{"formula": "BaRhAl6", "sg": "P4/mmm", "case": "neutral Al vacancy (next to 3 Al and 2 Rh), 32-atom cell", "xc": "optPBE-vdW", "DOS near EF (about ±0.4 eV) [states/eV per atom]": 0.445}
{"formula": "LaCsTe₂", "sg": "R3̄m", "case": "bismuth-on-tellurium substitution (Bi_Te), site fraction 1/14", "xc": "HSE06", "theoretical widest band gap in the vicinity of the Fermi level [eV]": 1.081, "total magnetic moment per cell [μB]": 1, "maximum local spin moment [μB]": 0.492}
{"formula": "La₅CS₄", "case": "(110)-oriented film, approximately 13 Å thick, {210} in cubic notation", "xc": "r²SCAN", "DOS near EF (about ±0.2 eV) [states/eV per atom]": 0.437}
{"formula": "Ni₄Cu₂Pt", "sg": "P1̄", "xc": "r2SCAN+rVV10", "DOS near EF (about ±0.4 eV) [states/eV per atom]": 0.974, "spin polarization P close to the Fermi level [%]": -64.82, "maximum local spin moment [μB]": 0.706}
{"formula": "Al₃Sc₄N₇", "sg": "R3m", "xc": "DSH", "theoretical widest band gap in the vicinity of the Fermi level [eV]": 1.661, "theoretical ε(lowest unoccupied) − ε(highest occupied) [eV]": 1.661}
{"formula": "ordered Cd₀.₂Hg₀.₄Zn₀.₄S(112̄0) surface", "sg": "R3m", "case": "film 4.0 angstroms in thickness", "xc": "PBEsol", "surface formation energy [J/m²]": 0.26}
{"formula": "In6P4AsSb", "sg": "P3m1", "xc": "r²SCAN", "lattice parameter a [angstrom]": 4.263, "lattice constant c [angstrom]": 21.11}
{"formula": "SnPb₂SeTe₂(112̄0) surface", "sg": "P3m1", "case": "film 8.9 angstroms in thickness", "xc": "optB86b-vdW", "E_vac − E_CBM [eV]": 3.92}